DFT results

1. Hf2Ti2NbN5 in R-3m: PET-OMat-S (machine-learned potential) ΔE_f -1.63 eV atom⁻¹
2. Cs3TeO4F in I4/mcm: r²SCAN calculated density 4.722 g/cm^3, mean nearest-neighbour distance 2.360 angstrom, lattice parameter along the a axis 8.162 angstrom, unit-cell parameter c 12.86 angstrom
3. wurtzite GaP in P63mc, sheared by +2.25% between the [1-100] and [11-20] axes: SCAN (remark: doubtful) electron effective mass 0.33 m0; vs measured: unstrained GaP (zincblende, F-43m): electron mass = 0.35 m_e
4. ZrMoSi in I4/mmm: HSE06 calculated band gap 0.00 eV